First-principles data

According to SCAN+rVV10, ordered Mg₀.₅Hg₀.₅S in P3m1 has a directionally averaged hole effective mass (harmonic mean) of 0.357 m_0.